DFT results

- M'-type yttrium tantalate, point defect P_{O} (4-fold site), with 6.25% phosphorus: DFT (PBEsol) largest atomic spin magnetic moment 0.241 Bohr magnetons
- Al11GeH36 (space group C2/m, No. 12): rSCAN largest atomic spin magnetic moment 0.160 Bohr magnetons